DFT results

Within r2SCAN on r2SCAN+rVV10 geometries, a surface Al atom (bonded to 5 O, and to O of the adsorbate; 1.9 Å below the adsorbate-free surface's top heavy atom) beside intact adsorbed tBuCOOH on amorphous Al2O3 with 7.2 OH per nm² (coverage 0.90 per nm²) (remark: one small patch, and a learned potential made the glass; the surface is metastable, as it has a lower form) is found to have a Q_Bader of Al (ground state) of 2.52 e and a Bader charge of Al with the core hole (hole charge included) of 2.97 e.